Simulation summary

formula, space group, case, theory, remark, result
gas-phase reaction B(nBu)Cl2 → BCl2 + nBu, -, -, r2SCAN-D4//PBE0-D3(BJ), not checked against measurements, bond dissociation enthalpy (BDE) at 298 K 393.9 kJ mol⁻¹
aq. reaction forming H2SO4 plus SiF3(OH) from H2O plus SiF3(OS(O)2(OH)), -, "1 molar in pure water, molecules treated as undissociated, explicit solvent omitted", ωB97M-V/SMD//B3LYP-D4, checked against only a few measurements, free energy of reaction ΔG_r (T = 25 °C) -49.6 kJ mol⁻¹; electronic reaction energy -33.6 kJ mol⁻¹
wurtzite Al0.75Y0.25N(0001) capacitor with short-circuited Cu(111) electrodes, -, "8 cation monolayers, chemically ordered with zigzag rows of the minor cation, single-domain state, abrupt contacts to fcc Cu strained onto the film", PBEsol on r2SCAN+rVV10 geometries, the same calculation in r2SCAN+rVV10 missed its lab check; includes any change in the interface's bonding, electron barrier change ΔΦ_n upon polarization switching (away from the electrode minus toward it) -0.08 eV
amorphous phase of In-Ga-Zn-O with 1:3:6 cation stoichiometry, -, "H atom (neighbours Ga at 1.58 Å (which has 3 O), Zn at 2.02 Å (3 O), Zn at 2.12 Å (4 O); nearest O at 2.38 and 2.72 Å) at an O vacancy holding one H (charge 0; as H on metal; the missing O was bonded to 1 Ga and 3 Zn; nearest metals Ga at 1.8 Å, Zn at 2.0 Å, Zn at 2.0 Å, Zn at 2.6 Å and In at 3.3 Å)", r²SCAN, not checked against measurements; a learned potential made the glass; this form is never the stable one in HSE06, ¹H Fermi contact hyperfine coupling 3.1 MHz; smallest-magnitude principal value of the ¹H hyperfine tensor 2.0 MHz; principal hyperfine parameter A_ii of ¹H (second largest in magnitude) 2.2 MHz; ¹H A-tensor principal value (largest by absolute value) 5.1 MHz
Al8Mo3 intermetallic, C2/m, "Mo_Al-V_Al pair, beta = 101°", r²SCAN, this method missed its lab check on diffusion in compounds; uses lower magnetic states in which it wasn't relaxed, effective defect formation energy in the stoichiometric compound at 300 °C 2.69 eV
an isolated pair of neutral O and In atoms, -, "lowest electronic state found, positive if the In end is positive", scalar-relativistic r2SCAN, -, electric dipole moment at an internuclear distance of 1.8 Å 3.83 D
alpha-quartz silicon dioxide, -, "C–Li defect pair (C_Si–Li_i), charge -1, atom: O with 1 C at 1.36 Å and 1 Si at 1.64 Å, 1.4 Å from the defect", r2SCAN ΔSCF, such values missed their lab check, O 1s XPS chemical shift relative to the defect-free host -0.72 eV; initial-state O 1s binding-energy shift with respect to the pristine crystal -0.28 eV; ΔE_B(O 1s) due to final-state effects (vs. the pristine host) -0.44 eV
scandium trialuminide (Al3Sc), Pm-3m, "unsupported (111) film with a thickness of 1.18 nm, made, 5-layer slab", RPBE on rescaled r2SCAN geometries, -, density of states at the Fermi level 0.369 states/(eV atom)
perovskite CaTiO3 with 2 Al for Ti and 1 O vacancy in 8 formula units, -, "lowest arrangement found, stress-free, space group P1, pseudocubic axes a ≤ b ≤ c, single domain at 0 K and fixed strain", LDA, "the same calculation in r2SCAN+rVV10 missed its lab check; the cell is polar, so this may be a frozen ferroelectric's response; r2SCAN+rVV10 overestimates undoped CaTiO3's permittivity", orientationally averaged static dielectric constant 87.3; total (electronic + ionic) dielectric constant along a 52.4; static permittivity ε_b 61.2; static dielectric constant along c 148
platinum triiodide (PtI3), C2/c, -, RPBE//rev-vdW-DF2, not checked against measurements, ΔE_f (from solid Pt and I₂ gas) -0.1 eV/atom
polar orthorhombic (Pca21) ZrO2 with Ti on 6.25% of the cation sites, -, "stress-free, one quasi-random Zr30Ti2O64 cell, lowest unconstrained path found for polarization reversal in 32 formula units", HSE06 on r2SCAN+rVV10 geometries, the saddle is unconfirmed, computed band gap E_g (at the transition state) 5.0 eV
a-SiO2 with OH:Si = 1:6 (Si36O75H6 cell), -, "reaction Si-OH + H2O → Si-OH + H2O of one molecule with one Si-OH bond, single typical site, bond length 1.61 Å, target Si coordination: 4 O, leaving O coordination: 1 H and 1 Si, angle to the bond at O: 127°", rev-vdW-DF2 on r2SCAN+rVV10 geometries, "the same calculation in r2SCAN+rVV10 missed its lab check on reaction energies; the glass is a bond-switching model; an exchange, so it measures only a rearrangement of the glass", "reaction energy (relative to the gas-phase molecule and pristine glass, by-product in the gas phase, negative if exothermic) 0.01 eV"
gaseous TaO(OMe), -, name: methoxooxotantalum, ωB97M-V without VV10//ωB97X-D3(BJ), not checked against measurements; spin-contaminated, mean static electronic polarisability 12.6 Å^3
gaseous NbS⁻, -, "triplet, anion of: niobium monosulfide", PBE0-D3(BJ)//ωB97X-D3(BJ), "the singlet is spin-contaminated, so the true gap is probably about twice this; a ground state's spin is unsure", electronic energy of the singlet state with respect to the triplet state 0.42 eV
monoclinic hafnium dioxide, -, "Al–Al defect pair (Al_Hf–Al_Hf), defect charge of -2", r²SCAN, -, "O Bader charge (one atom, 1.2 Å from the defect center) -1.43 e; O Bader charge (one atom, 2.0 Å from the defect center) -1.39 e; O Bader charge (one atom, 2.1 Å from the defect center) -1.39 e; O Bader charge (one atom, 2.3 Å from the defect center) -1.37 e; O Bader charge (one atom, 2.7 Å from the defect center) -1.45 e; Hf Bader charge (one atom, 2.8 Å from the defect center) 2.63 e"
ruthenium monoaluminide (RuAl), Pm-3m, "substitutional Ag impurity at the Ru site (Ag_Ru), chemical-potential range limited by precipitation of the pure elements or by vacancies forming spontaneously, without other compounds as competing phases", optB86b-vdW on r2SCAN geometries, not checked against measurements, "defect formation energy of dissolved Ag, Ru-rich chemical potentials, bulk Ag reference 0.51 eV; defect formation energy of dissolved Ag, Al-rich chemical potentials, bulk Ag reference -0.74 eV"